PBE run on RuAl with 6% Sn substituted for Al finished: antiphase boundary energy on the slip plane = 770 mJ/m², energy per unit area of an APB on the cross-slip plane = 1014 mJ/m², lattice parameter change on solute addition = 1.03 %
DFT (PBE) run on CuZn with 2.4% Be substituted for Zn finished: antiphase boundary energy on the slip plane = 110 mJ/m², energy per unit area of an APB on the cross-slip plane = 92 mJ/m², lattice parameter change on solute addition = -0.345 %, site-exchange energy = 0.48 eV